Computed values

| compound | symmetry | system | functional | remark | result |
|---|---|---|---|---|---|
| ordered Hf$_{0.5}$Zr$_{0.5}$O$_{2}$ | Pc | (H$_{i}$–Ta$_{Hf}$) defect complex, chemically ordered alloy, most stable configuration at every charge state | HSE06 | not checked against measurements | transition level above valence band (0/-1) 4.78 eV; pressure coefficient of the transition level's height above the valence band (0/-1) 20 meV/GPa; pressure coefficient of the transition level's depth below the conduction band (0/-1) -9 meV/GPa |
| Si-I | - | (Se$_{Si}$–N$_{Si}$) defect complex, lowest-energy structure taken separately for each charge | DD-r²SCAN | - | transition level above valence band (+1/0) 0.98 eV; pressure coefficient of the transition level's height above the valence band (+1/0) -9 meV/GPa; pressure coefficient of the transition level's depth below the conduction band (+1/0) -8 meV/GPa |
| alpha-quartz SiO2 | P3221 | Mg on Si's site next to a vacancy of O, net spin 0 μB at charge 0 and 1 μB at charge -1, in a metastable form at charge -1 | DD-r²SCAN | - | transition level above valence band (0/-1) 7.17 eV; transition level below conduction band (0/-1) 3.41 eV |
| Al$_{7}$BN$_{8}$ | Cm | C$_{N}$, ordered alloy, lattice site 2a, coordination shell B ×1, Al ×3 at avg. 1.83 Å | HSE06 | an unsure finite-size correction; the host's gap may be too narrow; not checked against measurements | transition level above valence band (+5/+3) 0.43 eV; transition level below conduction band (+5/+3) 4.62 eV |
| ordered Ga$_{0.125}$Al$_{0.875}$N | Cm | Pd$_{Ga}$, ordered alloy | HSE06 | less sure for a partly filled d or f shell; the host's gap may be too narrow | transition level above valence band (+1/0) 1.06 eV; transition level below conduction band (+1/0) 4.17 eV; transition level above valence band (0/-1) 2.48 eV; transition level below conduction band (0/-1) 2.75 eV; transition level above valence band (-1/-2) 3.50 eV; transition level below conduction band (-1/-2) 1.73 eV |
| theta-Al$_{2}$O$_{3}$ | - | (V$_{Al}$–Hf$_{Al}$) defect complex, lowest-energy structure taken separately for each charge | r2SCAN | its two charges lie on unlike sites or axes; not checked against measurements | transition level above valence band (-1/-2) 1.20 eV; pressure coefficient of the transition level's height above the valence band (-1/-2) -17 meV/GPa; pressure coefficient of the transition level's depth below the conduction band (-1/-2) 62 meV/GPa |
| monoclinic HfO$_{2}$ | - | (Li$_{i}$–In$_{Hf}$) defect complex, lowest-energy structure taken separately for each charge | HSEsol | not checked against measurements | transition level above valence band (+1/0) 0.28 eV; pressure coefficient of the transition level's height above the valence band (+1/0) -3 meV/GPa; pressure coefficient of the transition level's depth below the conduction band (+1/0) 14 meV/GPa |
| hexagonal GaN | - | (Li$_{Ga}$–As$_{N}$) defect complex, lowest-energy structure taken separately for each charge | HSE06 | not checked against measurements | transition level above valence band (-1/-2) 2.17 eV; pressure coefficient of the transition level's height above the valence band (-1/-2) 14 meV/GPa; pressure coefficient of the transition level's depth below the conduction band (-1/-2) 24 meV/GPa |
| wurtzite AlN | P63mc | C on N's site next to Mg on Al's site, in its lowest form at each charge | HSE06 | the pair may not be bound; not checked against measurements | transition level above valence band (-1/-2) 3.06 eV; pressure coefficient of the transition level's height above the valence band (-1/-2) 6 meV/GPa; pressure coefficient of the transition level's depth below the conduction band (-1/-2) 38 meV/GPa |